Calculated properties

formula & symmetry & case & functional & remark & result \\
\hline
interfacial diffusion of O at the Rh(111)/TaN(0001) coincidence interface with N-terminated WC-type TaN & - & coincidence-site match of 16:13 surface cells, θ = 13.9°, TaN strain 1.5%, 1.5% & RPBE & the same calculation in r2SCAN missed its lab check; an idealized interface & activation energy Q for diffusion parallel to [1̄01], incl. any defect formation 2.25 eV; activation energy Q for diffusion parallel to [12̄1], incl. any defect formation 2.25 eV; activation energy in the easiest direction minus the bulk value 0.92 eV; minimum Q_gb plus segregation energy, relative to lattice diffusion -0.59 eV \\
amorphous In-Ga oxide (In:Ga = 1:5) & - & O atom (bonded to 3 Ga; 3.04 Å from the defect) at interstitial H (charge -1; as a hydroxyl; nearest metals Ga at 2.2 Å, In at 2.6 Å, Ga at 2.8 Å, Ga at 2.8 Å and Ga at 3.1 Å) & LAK on r2SCAN geometries & such values missed their lab check; a learned potential made the glass; metals trap two of the electrons, and in HSE06 such forms are almost never as stable as charge +1; includes a lasting rearrangement of the glass & C_Q(¹⁷O) 4.29 MHz \\
gas-phase reaction Ru(C2H5)Cp(CO)2 + SiF(OH)(OSiH3)2 → Ru(OSiF(OSiH3)2)Cp(CO)2 + C2H6 & - & second reactant: a molecular model of a silanol beside a fluoride; surface modeled: silica & ωB97M-V//ωB97X-D3(BJ) & not checked against measurements; one step's saddle wasn't found in DFT & enthalpy of the singlet transition state for step 1 of 2 relative to the separated reactants at 298 K 107.8 kJ mol⁻¹ \\
elementary step AlH(CH₃)₂* → AlH(CH₃)* + CH₃* on NiAl(110) (Al/Ni termination) precovered with 2.4 Cp per nm² & - & A = 1.64 nm² & harmonic transition-state theory on RPBE//rev-vdW-DF2 & the layer rearranges into a higher form than its reference, and a lower one may exist; the search may have missed a lower arrangement of the layer & log10 of the forward rate constant in s⁻¹ at 200 °C 5.7; log10 of the forward rate constant in s⁻¹ at 300 °C 7.0; log10 of the forward rate constant in s⁻¹ at 400 °C 7.8 \\
Ta(110) (clean surface) & - & ordered monolayer of the thiol C11H24S (R-SH → RS* + ½ H2, R = undecyl), coverage 3.72 molecules nm⁻², 2 per surface cell & rev-vdW-DF2 & this kind of calculation missed its lab check; such changes were mostly too negative & work function change upon coating -2.08 eV \\
α-cristobalite SiO2(101) with 4.9 single silanols per nm² & - & reaction O-Zr(NMe2)3* + O → O-Zr(NMe2)2(NMeCH2)* + OH (hydrogen abstraction by a radical; following O-H* + Zr(NMe2)4 → O-Zr(NMe2)3* + HNMe2; the grafted Zr is bonded to one O and one OH of the surface), 1.63 nm² cell & RPBE//r2SCAN+rVV10 & not checked against measurements; other bonds change too; the starting surface has a lower form & E(separated products) − E(separated reactants) -1.07 eV \\
ordered Hf₀.₅Zr₀.₅O₂ & Pc, #7 & Nᵢ defect, total spin moment of 1 μB in the -2 charge state and 0 μB in the -3 charge state & DD-r2SCAN & one charge is never the lowest (negative U); the same atoms are lower as another defect; the host also self-traps holes; from an extrapolated curve; such barriers missed their lab check, and real ones can be far lower & classical thermal barrier for hole capture from the 1D configuration-coordinate model, starting charge state -3 0.75 eV \\
reactant complex of the gas-phase protolysis ScCp2Cl + CH3OH → Sc(CH3O)CpCl + CpH & - & 2S+1 = 1 & ωB97X-D3(BJ) & - & S_rel (298 K, 1 bar, separated reactants as zero) -173.1 J/(mol K); overall charge on the first reactant's atoms by Hirshfeld (stockholder) partitioning -0.18 e \\
amorphous In-Ga-Zn oxide (In:Ga:Zn = 5:1:3) & - & Ga atom (bonded to 5 O at 1.81 to 2.20 Å), defect-free, quenched sample 6 & LAK on r2SCAN geometries & such values missed their lab check; a learned potential made the glass; the sign means little, as η is near 1 & ⁷¹Ga QCC (C_Q) -22.9 MHz \\
ordered AlSb₀.₇₅As₀.₂₅ & P4̄3m, #215 & Rh_{Al} defect, ordered alloy & r2SCAN+rVV10 with HSE06 band edges & spin-orbit coupling matters here, and is left out; less sure for a partly filled d or f shell; a lower state may be missing & ε(0/+) − E_v 0.49 eV; E_c − ε(0/+) 0.93 eV; ε(−/0) − E_v 1.06 eV; E_c − ε(−/0) 0.37 eV \\
amorphous HfO₂ surface model (OH coverage = 6.7 nm⁻²) & - & band of the torsion of OH bonded to Hf (one mode per cell) at the reacting site before the step O-H* + HfCl4 → O-HfCl3* + HCl, simulation cell of 1.2 nm² & r2SCAN+rVV10 & one small patch, and a learned potential made the glass & weight of the assigned motion in the band 79 % \\
zircon-type HfSiO₄ & - & Y_{Hf}-Si_{Hf} complex, defect charge -2, electron spin 1/2, point symmetry ~C1 & DD-PBE0 on HSE06 geometries & - & total hafnium spin population 0.01 electrons; total oxygen spin population 0.34 electrons; total silicon spin population 0.65 electrons; total yttrium spin population 0.00 electrons \\
WSi₂ & I4/mmm, #139 & free-standing 4.09 nm thick (110) film, 18-layer slab at 300 K, current in the [11̄1̄] direction, from site projections within atomic spheres & DFT (r2SCAN) & - & layer-resolved ballistic conductance fraction (layer 1 from the top, mixed W–Si plane) 19.8 %; layer-resolved ballistic conductance fraction (layer 2 from the top, mixed W–Si plane) 5.6 %; layer-resolved ballistic conductance fraction (layer 3 from the top, mixed W–Si plane) 4.5 %; layer-resolved ballistic conductance fraction (layer 4 from the top, mixed W–Si plane) 3.7 %; layer-resolved ballistic conductance fraction (layer 5 from the top, mixed W–Si plane) 3.1 %; layer-resolved ballistic conductance fraction (layer 6 from the top, mixed W–Si plane) 3.0 % \\
C & Fd-3m & O on C's site next to a vacancy of C, charge +1, spin 1/2, about Cs symmetry, nucleus: C with 4 C at 1.53 to 1.55 Å, 2.42 Å from the atom with the most spin, mean of 2 alike, the higher in isotropic coupling's size of 2 such & DD-PBE0 on HSE06 geometries & may be spin-contaminated & ¹³C isotropic hyperfine parameter a_iso 28.9 MHz; anisotropic ¹³C HFC A_aniso (A∥ = A_iso + 2A_aniso) 4.61 MHz; net spin within the atom's Voronoi cell 0.036 electrons \\
Ru(0001) (clean surface) & - & ordered monolayer of the phosphonic acid C6H6F9O3P (R-PO(OH)2 → RPO3H* + ½ H2, R = 1H,1H,2H,2H-perfluorohexyl), coverage 2.27 molecules nm⁻², 1 per surface cell & rev-vdW-DF2 & this kind of calculation missed its lab check; such tilts were far too large & tilt angle of the tails relative to the surface normal 63 degrees \\
wz-ZnO:Na,In with 16.7% Na and 16.7% In as percentages of all cation sites & - & single-domain, fully relaxed Zn₃₂Na₈In₈O₄₈ supercell, one special quasi-random structure & r2SCAN+rVV10 & not checked against measurements; the gap is narrow, which makes responses unsure & elastic stiffness C11 151 GPa; elastic stiffness C12 97 GPa; elastic stiffness C13 83 GPa; elastic stiffness C33 117 GPa; elastic stiffness C44 30 GPa \\
the reaction Sc(cyclo[C(CH2)CHCHCHCH])* → Sc* + cyclo[C(CH2)CHCHCHCH]* on Sc/Si-terminated ScSi(010) (axes c < a < b) & - & - & harmonic transition-state theory on r2SCAN+rVV10//rev-vdW-DF2 & the same calculation in rev-vdW-DF2 missed its lab check on barriers & log10 of the forward rate constant in s⁻¹ at 200 °C -6.1; log10 of the forward rate constant in s⁻¹ at 300 °C -2.8; log10 of the forward rate constant in s⁻¹ at 400 °C -0.5; log10(k_rev/s⁻¹) at 300 °C, per site at unit coverages 7.6 \\
gas-phase dissociative ionization e⁻ + Mo(EtCp) → Mo + EtCp⁺ + 2 e⁻ & - & - & CCSD(T)//ωB97X-D3(BJ) & not checked against measurements; a ground state's spin is unsure & thermodynamic energy threshold E_thr at 0 K 10.31 eV \\
the aqueous cleavage of the Sn-O bond of SnF3-OSi(OH)3 (a cluster model of a silicate of Sn) by HF & - & 3 further explicit waters, etchant at 1 mol/L, a path on which the metal first binds the new group & PBE0-D3(BJ)/SMD//B3LYP-D4 & this method missed its lab check; the change with temperature is unreliable; the metal has fewer neighbors than in many solids, so may react far more easily than its film; the metal may hold too few waters; ωB97M-V's barriers on metals are below measured ones; forms with a further bridge, which can be much lower, were left out & log10 of the Eyring rate constant per bond (s⁻¹) at 80 °C and 1 M etchant 3.8 \\
hydroxylated α-Al₂O₃(0001) (15.3 bridging OH/nm²) & - & Al atom (in C6H14AlO2; bonded to 2 O, and to 3 O of the surface) of the adsorbed product of the step O-H* + Al(OiPr)3 → O-Al(OiPr)2* + iPrOH, coverage 0.73 × 10¹⁴ cm⁻² & r2SCAN ΔSCF on r2SCAN+rVV10 geometries & its lab check passed, but had no case like this; the product may have lower forms & Al 2p3/2 core-level shift with respect to the substrate line 0.37 eV; Al 2p3/2 core-level shift excluding final-state screening, relative to the same line of the substrate 0.09 eV; Al 2p3/2 core-level shift from the substrate line (final-state part only) 0.28 eV \\
gas-phase dissociative electron attachment e⁻ + SeH(NEt2) → Se(NEt2) + H⁻ & - & - & ωB97M-V//ωB97X-D3(BJ) & not checked against measurements & thermodynamic energy threshold E_thr at 0 K 1.93 eV \\
NiSi & Pnma & P migration by the interstitial mechanism, at rest P takes a site of Si and pushes that atom out, in the fastest direction, along [010], under 1 bar each of PH3 and H2, as if the solution stayed dilute and no compound formed & PBEsol + harmonic transition-state theory on rescaled r2SCAN geometries and vibrations & not checked against measurements; the lowest interstitial has a host atom off its site, which may take a high barrier to reach; in the undisturbed crystal it would dissolve less, bind to vacancies much more strongly and perhaps move faster; one saddle of the network is mostly a move of host atoms, with an assumed prefactor; reaching this path from the most stable site may cost more & base-10 logarithm of the permeability in atoms per meter per second at 100 °C -29.8; base-10 logarithm of the permeability in atoms per meter per second at 400 °C -6.5; base-10 logarithm of the permeability in atoms per meter per second at 800 °C 4.4 \\
CoCl₂* → CoCl* + Cl* on Co-precovered, Si-terminated CoSi₂(111) (5.4 Co/nm²) & - & A = 1.12 nm² & rev-vdW-DF2 & - & Co–Cl distance in the transition state, breaking bond 3.49 angstrom; abs(ν_imag) at the TS, rigid slab 66 cm-1; transition-state net Bader charge of the adsorbate -0.66 e; ZPE correction to E_a,fwd -0.01 eV \\
Zn₂SnO₄ (P₄₁₂₂) doped with 3.1×10^21 cm^-3 Ga on Zn sites (12.5% substitution) & - & periodic neutral impurity centers of point group 2, first coordination shell of 6 O, pristine r2SCAN lattice vectors, non-SOC calculation & DFT (r2SCAN) & the same calculation in HSE06 missed its lab check; another form is close in energy, and other methods may prefer it & ΔE_BM (pristine host, rigid-band model, equal electron density) 1.912 eV; Drude effective mass of the dopant-free host with as many conduction electrons, modelled with rigid bands 0.591 mₑ; unscreened plasma frequency ħω_p (rigid-band model of the undoped host, same electron density) 2.68 eV \\